At the SCAN level, PbGe2SiO8 in P2 (cell parameters taken from SnGe2SiO8) shows a theoretical minimum direct band gap of 1.711 eV.

According to DFT-PBEsol, β-MnO2 in P42/mnm (+2.25% shear strain between [100] and [001]) has a magnetic moment per atom of 0.00 Bohr magnetons per atom.

According to PBE+D3(BJ), MoWSe2Te2 in P-6m2 (ε_biax = -2.25% in the (0001) plane, all other strains zero) (remark: doubtful) has an εs of 18.4.

At the PET-MAD-S 1.6 (machine-learned potential) level, α-CsCl (ε_biax = +1.5% in the (111) plane, all other strains zero) shows a strain energy of 2.809 meV atom⁻¹ and an average in-plane normal stress (+ tensile, − compressive) of 0.674 GPa.

According to DFT-PBE, TaZr2TiSi4 in Pmmm has a density of states N(E) averaged over approximately EF ± 0.2 eV of 0.498 states/eV per atom.

At the GW (G0W0@PBE) level, InScN2 in R-3m (ε_biax = +1.6% in the (0001) plane) shows a theoretical minimum direct band gap of 3.038 eV.

At the DFT-PBEsol level, NaGeNO in Pca2_1 shows a cell parameter a of 5.616 Å, a b lattice parameter of 7.430 Å, a unit cell dimension c of 5.050 Å, a volumetric mass density of 3.960 g/cm3, an average nearest-neighbor distance ⟨dNN⟩ of 1.912 Å and a longest Ge–X distance (X = first-shell neighbor) of 1.874 Å.

At the RPBE level, Co6TaTi in P4/mmm ([100] axis strained uniaxially by +2.4%) shows a density of states N(E) averaged over approximately EF ± 0.2 eV of 1.201 states/eV per atom, a strain energy of 4.365 meV atom⁻¹ and a uniaxial tensile stress (negative in compression) of 5.035 GPa.

According to DFT-r2SCAN, Al2AgCo in P4/mmm ([001] axis strained uniaxially by +1%) (remark: without LO-TO splitting) has a top zone-centre optical mode of 358 cm-1.

At the DFT-PBE level, CoIrTbSi2 in P4/nmm shows an atomic volume of 16.1 Å³ per atom.

At the TPSS level, InLaMgO4 in I4mm shows a harmonic mean of the directional hole effective masses of 2.006 m₀.

At the DFT-PBEsol level, TaNbN2 in C2 shows a theoretical minimum direct band gap of 0.470 eV.